crystal  symmetry  functional  result
Ti6Ni5Pd  C2/m, #12  r2SCAN  ρ × λ (worst axis) 31.8 ×10⁻¹⁶ Ω m²
La4PtGa12  Im-3m, #229  r2SCAN  L* 86; CIE a* -3; b* 3; CIELAB chroma C* 4
Hf2FeRh  P4/mmm, #123  r2SCAN  cell volume per atom 16 Å3/atom
Rb3Lu(BO3)2  P-3m1  r2SCAN  cell volume per atom 16 Å3/atom
Y3ScC2S2  P3m1  r2SCAN+SOC  energy separation of the spin-split valence bands 0.00 meV; conduction band spin-splitting energy 0.00 meV
RbKGeSe2S  C2/m, #12  r2SCAN+rVV10  per-atom electron population of the occupied Ge(4p) states 2.2; per-atom electron population of the occupied Se(4p) states 4.9; VBM-referenced center of mass of the occupied Se 4p partial DOS -1.05 eV; per-atom electron population of the occupied S(3p) states 4.7; VBM-referenced center of mass of the occupied S 3p partial DOS -2.41 eV
Cr3FeRh4  I4/mmm, #139  r2SCAN  shear modulus μ 109 GPa; Young's modulus 274 GPa; Poisson's ratio σ 0.26; volumetric mass density 9.65 g/cc; bulk modulus of elasticity 192 GPa; universal elastic anisotropy index 0.97
Rb2EuP4O12  I-4, #82  r2SCAN  magnitude of e²qQ/h at the Eu site 53.9 MHz; highest pure quadrupole resonance frequency of europium 16.2 MHz; P-site V_zz -8.19 ×10²¹ V/m²; η_Q(P) 0.59
C5H5NO3S  P21/c, #14  r2SCAN+rVV10  N-site V_zz 1.90 ×10²¹ V/m²; η_Q(N) 0.46; magnitude of e²qQ/h at the N site 0.941 MHz; highest pure quadrupole resonance frequency of nitrogen 0.813 MHz; S-site V_zz 1.14 ×10²¹ V/m²; η_Q(S) 0.96
calciborite (CaB2O4)  Pccn, #56  r2SCAN  mean net atomic charge of Ca from Bader analysis 1.63 e; mean net atomic charge of B from Bader analysis 2.42 e; mean net atomic charge of O from Bader analysis -1.62 e
Sc2Au2Zn  P4/mbm, #127  r2SCAN  Sc–Au nearest-neighbor distance 2.73 Å; Au–Zn nearest-neighbor distance 2.89 Å
Hf2Ir3Zn2  C2/m, #12  r2SCAN  average atomic basin volume of hafnium from Bader analysis 12.3 Å3; average atomic basin volume of iridium from Bader analysis 21.3 Å3; average atomic basin volume of zinc from Bader analysis 12.9 Å3
Tl4NpS4  C2/m, #12  r2SCAN+rVV10  mean net atomic charge of Tl from Bader analysis 0.54 e; mean net atomic charge of Np from Bader analysis 2.02 e; mean net atomic charge of S from Bader analysis -1.04 e
TlHg2InCl4  P1  r2SCAN+rVV10 shifted to the HSE06 gap  refractive index in the long-wavelength limit 2.28; electronic dielectric constant 5.19; n at 589 nm 2.66; optical anisotropy Δn in the long-wavelength limit 0.231; refractive-index anisotropy at 589 nm 0.573; direct-transition absorption onset at α = 1 × 10⁴ cm⁻¹ 2.07 eV
FrPbI2Br  P4/mmm, #123  r2SCAN+rVV10  Pb–Br nearest-neighbor distance 2.94 Å; Pb–I nearest-neighbor distance 3.15 Å; Fr–I nearest-neighbor distance 4.30 Å
C10H10BaO8S2  C2/c  r2SCAN+rVV10  per-atom electron population of the occupied Ba(5p) states 6.0; VBM-referenced center of mass of the occupied Ba 5p partial DOS -10.68 eV; per-atom electron population of the occupied H(1s) states 0.6; VBM-referenced center of mass of the occupied H 1s partial DOS -6.03 eV; per-atom electron population of the occupied C(2p) states 2.9; VBM-referenced center of mass of the occupied C 2p partial DOS -4.58 eV